{"formula": "ordered Ga₀.₆Al₀.₄P₀.₆Sb₀.₄", "sg": "Cm, No. 8", "case": "neutral v_P (site 1 of 2), 30-atom supercell", "xc": "hybrid DFT (HSE06)", "calculated occupied-unoccupied gap [eV]": 0.000}
{"formula": "Ca₂GdYLi₄Pb₄", "sg": "C2/m, No. 12", "xc": "hybrid DFT (HSE06)", "mean atomic volume [A^3/atom]": 25}
{"formula": "CrAlF₆", "sg": "R-3, No. 148", "case": "(11-20) slab, 9.9 Å thin film", "xc": "hybrid DFT (HSE06)", "surface energy σ [J m⁻²]": 0.9}
{"formula": "ordered Y₃Sc₀.₅Ga₀.₅N₄", "sg": "R-3m, No. 166", "case": "neutral Yᵢ, 48-atom supercell, elemental reference states", "xc": "PET-OMat-S (machine-learned potential)", "ΔEf [eV]": 5.8}
{"formula": "TaMo2N3", "sg": "P-31m", "xc": "DFT (PBEsol)", "mean density of states in a window of roughly ±0.4 eV centred on EF [states/eV per atom]": 0.413}
{"formula": "Mg₃PdCu", "sg": "Cmcm, No. 63", "xc": "DFT (PBEsol)", "Debye temperature (elastic) [K]": 331.1}
{"formula": "Pt₄Ag", "sg": "R-3m, No. 166", "case": "(0001) slab, 11.6 Å thin film", "xc": "r2SCAN+SOC", "work function Φ [eV]": 5.8}
{"formula": "Cd₆S₂SeTe₃", "sg": "P3m1, No. 156", "xc": "hybrid DFT (HSE06)", "calculated widest band gap in the vicinity of the Fermi level [eV]": 0.944, "calculated occupied-unoccupied gap [eV]": 0.944}
{"formula": "SrCa3Al4O10", "sg": "P1", "xc": "N12", "remark": "doubtful", "directional harmonic mean hole mass ⟨1/mh*⟩⁻¹ [m0]": 1.381}
{"formula": "NbPd₂", "case": "(010)-oriented slab, approximately 10 Å thick, with Ag on the outermost Pd sites", "xc": "DFT (PBEsol)", "mean density of states in a window of roughly ±0.2 eV centred on EF [states/eV per atom]": 0.787}
{"formula": "RaGa2Br6", "sg": "R3", "case": "sheet, 4 layers", "xc": "HSE06+D3(BJ)", "calculated lowest direct bandgap [eV]": 4.120}
{"formula": "La₂CuSi₂", "sg": "C2/m, No. 12", "case": "(010) slab, 4.2 Å thin film", "xc": "DFT (PBEsol)", "remark": "doubtful", "mean density of states in a window of roughly ±0.2 eV centred on EF [states/eV per atom]": 0.725}